Simulation summary

HSE06@PBE gives calcium acetylide-II (C2/c, no. 15) a computed energy band gap of 3.2 eV.

LDA gives V3Pb (P63/mmc) (-0.5% biaxial strain in the (0001) plane) a DOS near EF (about ±0.2 eV) of 1.423 states/eV per atom.

HSE06 gives InAl2P3 (P3m1) a computed minimum vertical band gap of 2.623 eV.

PBE+D3(BJ) predicts that CdAuP3 (C2/m, no. 12) (-3% biaxial strain in the (010) plane, other dimensions held) has a density of states at the Fermi energy of 0.226 states/eV per atom.

GGA-PBE predicts that hexagonal tungsten carbide (P-6m2, no. 187) (+3% biaxial strain in the (0001) plane) has a DOS near EF (about ±0.2 eV) of 0.171 states/eV per atom, a ⟨vF⟩ of 4.862 10⁵ m/s, a strain-induced change in total energy of 47.32 meV/atom and a mean in-plane stress (negative in compression) of 22.61 GPa.

GGA-PBE gives a sheet of GeAsSe (+2% uniaxial strain in its plane, at right angles to a shortest lattice vector) an ionisation energy of 5.7 eV.

GGA-PBEsol predicts that Pb2HfSnO6 (Pmm2, no. 25) has a hole effective mass mh* harmonically averaged over directions of 0.626 m_0.

GGA-PBEsol predicts that MoRu2Co3 (P3m1, no. 156) has a formation energy of 0.2 eV per atom.

GW (G₀W₀@PBE) predicts that sinoite (disilicon dinitride oxide) has a computed minimum vertical band gap of 6.976 eV.

r²SCAN+D3(BJ) predicts that 4H-silicon carbide has a formation energy of -0.4 eV per atom. Experimentally, it has a formation enthalpy of -66.6 kJ/mol, or -0.345 eV/atom (4H).

SevenNet-0 (machine-learned potential) gives HfTi6N7 (C2/m, no. 12) a softest optical mode frequency at q = 0 (negative if unstable) of 112.9 cm⁻¹.

GGA-PBEsol gives CaHgAsI (Pmm2) a density of 4.768 g/cm3, a mean nearest-neighbour distance of 2.738 angstrom, an a of 4.679 angstrom, a unit-cell edge length b of 5.117 angstrom, a lattice parameter c of 6.437 angstrom and an average Hg-site bond length (2 nearest neighbors) of 2.528 angstrom.

LDA predicts that K2TaF4Cl2 (P4/mmm, no. 123) (remark: doubtful: it relaxed to a cell whose proportions differ from the given one's by over 8%) has an average volume per atom of 20 Å3/atom.

r²SCAN gives LuAl3N4 (P3m1, no. 156) (remark: doubtful) an electron effective mass of 0.94 m_0.

LDA predicts that PbSnO2 (P4mm, no. 99) (+1.2% biaxial strain in the (001) plane) (remark: without LO-TO splitting) has a highest optical phonon frequency at Γ of 434 cm⁻¹.

rVV10 predicts that SnGeBi4Se8 (C2/m) has an average Se-site bond length (first coordination sphere) of 3.006 angstrom.